Simulation summary

Formula	Space group	Theory	Lowest zone-center optical phonon frequency (negative if imaginary) [1/cm]	Average electronic part of the relative permittivity	Long-wavelength refractive index n_∞ averaged over polarisation directions
monoclinic Zn₂SnSeS₃	Cm	PBEsol	83.36	7.138	2.672